Simulation summary

With HSE06, we obtain for the (V_Al–Zn_Al) defect complex in alpha-Al2O3 in R-3c, no. 167 (charge -2, spin 1, about C1 symmetry, nucleus: Zn with 6 O at 1.93 to 2.20 Å, part of the defect, 3.75 Å from the atom with the most spin) (remark: the isotropic part lacks core polarization) a principal component of A(⁶⁷Zn) with the smallest absolute value of -8.03 MHz, an intermediate-magnitude principal value of the ⁶⁷Zn hyperfine tensor of -13.4 MHz and a ⁶⁷Zn principal hyperfine coupling constant (largest in magnitude) of -14.4 MHz.
Calculations on the (V_Zn–Ag_Zn) defect complex in wurtzite ZnO in P6_3mc, no. 186 (charge -2, spin 1/2, about Cs symmetry, nucleus: Zn with 4 O at 1.89 to 1.99 Å, 3.19 Å from the atom with the most spin, mean of 2 alike) with HSE06 (remark: the isotropic part lacks core polarization) yield a principal component of A(⁶⁷Zn) with the smallest absolute value of -6.51 MHz, an intermediate-magnitude principal value of the ⁶⁷Zn hyperfine tensor of -6.64 MHz and a ⁶⁷Zn principal hyperfine coupling constant (largest in magnitude) of -9.00 MHz.
Calculations on the (Zn_Si–Pt_Si) defect complex in diamond cubic Si (charge -1, spin 1/2, about Cs symmetry, nucleus: Zn with 3 Si at 2.35 to 2.37 Å and 1 Pt at 2.54 Å, part of the defect, 2.54 Å from the atom with the most spin) with HSE06 (remark: sensitive to the k-mesh; rough, as it's sensitive to the k-mesh; the isotropic part lacks core polarization) yield a principal component of A(⁶⁷Zn) with the smallest absolute value of -6.26 MHz, an intermediate-magnitude principal value of the ⁶⁷Zn hyperfine tensor of -11.7 MHz and a ⁶⁷Zn principal hyperfine coupling constant (largest in magnitude) of -13.5 MHz.